Computed values

[HSE06] InAl4Sb4As (space group R3m): electron effective mass = 0.12 m0
[r2SCAN] Rb2AuCl (space group R-3m): volume per atom = 39.0 Å^3/atom
[AM05] InGaAlP3 (indium gallium aluminum phosphide) (space group Cm): volume per atom = 21.9 Å^3/atom
[PET-OMAD-S (machine-learned potential)] HfTaNb2C2 (hafnium tantalum niobium carbide) (space group P3m1): arithmetic mean of the Voigt and Reuss shear moduli = 71.82 GPa, aggregate Young's modulus Y (VRH) = 190.4 GPa, elastic stiffness c11 = 345.1 GPa, elastic stiffness c12 = 94.83 GPa, elastic stiffness c13 = 106.5 GPa, elastic stiffness c33 = 329.9 GPa
[MACE-MPA-0 (machine-learned potential)] Ca3SeTe2 (space group P-3m1) (remark: without LO-TO splitting): highest phonon wavenumber at q = 0 (without LO–TO splitting) = 219 cm-1
[AM05] BaNi2P2 (space group I4/mmm): volume per atom = 17.7 Å^3/atom
[DD-PBE0] dehydroxylated pyrophyllite (Al2Si4O11) (space group P-1), under biaxial strain of +1.5% in the (001) plane: calculated lowest direct bandgap = 8.591 eV
[MACE-MPA-0 (machine-learned potential)] CaLa2ZrO6 (space group R-3): bulk modulus = 85 GPa
[HSE06] MoCu2Ag (space group P4/mmm): calculated bandgap = 0.00 eV
[LDA] Pb2Br2ICl (space group Pm) (remark: doubtful: it includes the strain energy of another functional's geometry): enthalpy of mixing ΔH_mix from the P21/m end members PbBrI and PbBrCl = 24.44 meV/atom
[rVV10+U] MgY2Co2 (space group Immm), at 1.5 GPa: N(E) within ~0.2 eV of EF = 0.608 states/eV per atom
[PBEsol+SOC] Fe7Pd (space group R-3m): net magnetization = 2.35 μB/atom
[r2SCAN] Ba2SrPd6Sn3 (space group C2/m): volume per atom = 25.4 Å^3/atom
[PBEsol] HfAu2Cu intermetallic (space group P4/mmm), using the TaAu2Cu cell parameters (remark: without LO-TO splitting): highest phonon wavenumber at q = 0 (without LO–TO splitting) = 203 cm-1
[PBEsol] Sc4Cu4O4SSe3 (space group P4mm): electron effective mass = 1.70 m0
[PBEsol] Co3Ag3O4 (cobalt silver oxide) (space group R-3m) (remark: not the ground state): N(E) within ~0.2 eV of EF = 1.254 states/eV per atom, spin polarisation in the vicinity of the Fermi level = -36.43 %, highest spin moment of any atom = 1.619 μ_B
[r2SCAN+rVV10] Zn5SSe3Te (space group R3m): volume per atom = 22.9 Å^3/atom
[PBEsol+D3(BJ)] SrAl2S4 (strontium aluminum sulfide) (space group I422), under biaxial strain of -1.6% in the (110) plane: lowest zone-center optical phonon frequency (negative if imaginary) = 49.74 cm-1
[HSE06] Mg3Y3Zn2Al intermetallic (space group P-62m): calculated bandgap = 0.00 eV
[PBEsol] MgBe4S2Se3 (space group R3m): elastic stiffness c13 = 37.83 GPa, elastic stiffness c33 = 166.1 GPa, elastic stiffness c44 = 25.64 GPa, Poisson's ratio (Voigt–Reuss–Hill average) = 0.286, aggregate compressional wave velocity VP = 6.043 km/s, speed of sound (shear waves, polycrystal) = 3.310 km/s
[r2SCAN+D3(BJ)] Ba2HfTaO6 (barium hafnium tantalum oxide) (space group P4/mmm): formation energy from the elements = -3.43 eV/atom
[HSEsol] ZnAl2O4 (zinc aluminum oxide) (space group Imma): calculated bandgap = 5.06 eV
[PBEsol] Si2CGe (space group P63mc), -1.5% biaxial strain in the (0001) plane: volume per atom = 14.7 Å^3/atom
[r2SCAN] BaCdO2 (barium cadmium oxide) (space group Pnma) (remark: without LO-TO splitting): highest phonon wavenumber at q = 0 (without LO–TO splitting) = 484 cm-1